Calculated properties

Crystal & Symmetry & Functional & Theoretical smallest direct gap [eV] \\
\hline
TiSnPb$_2$O$_6$ & P4mm & LDA & 2.096 \\